Compound; Space group; System; Method; Calculated band-gap energy [eV]; observed
BaSrTi2O6; P4/mmm; +3.6% biaxial strain in the (110) plane, other dimensions held; PBEsol; 1.6; Ba0.5Sr0.5TiO3 (alloy, Pm-3m): optical gap = 3.2 eV (film, spin-coated at 8000 rpm on Si(100), annealed 850 C, reflectance Tauc plot)